DFT results

Crystal, Space group, Case, Method, Remark, Common logarithm of the vacancy content per matrix atom that puts half of the He in He–vacancy complexes at 100 °C, Common logarithm of the vacancy content per matrix atom that puts half of the He in He–vacancy complexes at 400 °C, Common logarithm of the vacancy content per matrix atom that puts half of the He in He–vacancy complexes at 800 °C
TiSi, Pnma, He trapped at a vacancy of Ti, r2SCAN+rVV10 on rescaled r2SCAN geometries, not checked against measurements, -38.5, -21.3, -13.3
Al1 N2 Ti1, "I41/amd, #141", V_Al–He complex, RPBE on rescaled r2SCAN geometries, "not checked against measurements; the lone vacancy reconstructs, with one Ti atom moved from its own site to a site of Al", -51.6, -28.6, -18.0